Computed values

When BeAg2GeSe4 [Ama2, no. 40] is calculated with MS-PBEl (remark: doubtful: it includes the strain energy of another functional's geometry), the energy of formation is -0.2 eV/atom.